According to GGA-PBEsol, L12 TiPt3 in Pm-3m, cubic (+2% strain applied along the [111] axis) has a lowest zone-center optical phonon frequency (negative if imaginary) of 93.49 cm⁻¹.
At the HSEsol level, PdAuZn in Cm, monoclinic (-0.75% (001) biaxial strain) shows a mean atomic volume of 14.8 Å³ per atom.
According to r²SCAN+rVV10, CoPdAg2In in P3m1, trigonal (+2.4% (0001) biaxial strain) has a mean atomic volume of 18.4 Å³ per atom.
According to GGA-PBEsol, Rb2Pb2STe2 in C2/m, monoclinic (remark: doubtful) has a mean clamped-ion dielectric constant of 7.144 and a static refractive index n(0) averaged over directions of 2.673.
According to optB86b-vdW, ScTe in P63/mmc has a density of states within about 0.2 eV of the Fermi energy of 0.595 states/eV per atom.
According to PET-OMAD-S (machine-learned potential), Ag2Al2S2TeSe in P1, triclinic has a mean atomic volume of 23.6 Å³ per atom.
According to SevenNet-0 (machine-learned potential), Ba2HgAuAs2 in P-6m2, hexagonal has a G_VRH of 12.03 GPa, a polycrystalline Young's modulus (Hill) of 32.94 GPa, a second-order elastic constant C11 of 67.21 GPa, a second-order elastic constant C12 of 45.07 GPa, a second-order elastic constant C13 of 27.16 GPa and a second-order elastic constant C33 of 53.97 GPa.
According to rev-vdW-DF2+U+SOC, vanadium ditelluride in P-6m2, hexagonal (+2% (0001) biaxial strain) has a largest local magnetic moment (spin contribution) of 1.745 μ_B and a maximum absolute local orbital moment of 0.115 μ_B.
According to r²SCAN+D3(BJ), Ti3S3Se2Te in R3, rhombohedral (+3.6% strain applied along the [0001] axis) has a mean lateral strain ε_lat of -0.173 %.
According to HISS, Pd4InGaAl4 in C2/m, monoclinic (under an applied pressure of 9 GPa) has a calculated energy gap of 0.00 eV.
According to MACE-MPA-0 (machine-learned potential), Sc2IrAg in P4/mmm has a second-order elastic constant C44 of 47.68 GPa, a VRH Poisson's ratio of 0.333, a vL (polycrystal) of 4.242 km/s, a transverse elastic wave velocity in the polycrystal of 2.121 km/s and a Debye characteristic temperature from elastic data of 269.9 K.
According to BEEF-vdW, SbPSe in Immm, orthorhombic has a density of states within about 0.2 eV of the Fermi energy of 0.644 states/eV per atom.